DFT results

Compound	Functional	Depth of the first electron [eV]	Relaxation energy of the first electron [eV]	Binding energy [eV]
four-coordinate vacancy with one Mg neighbor in the polar phase of HfO₂ at a relative chemical potential Δμ(O) of −3 eV	r2SCAN (Freysoldt)	1.71	1.12	1.21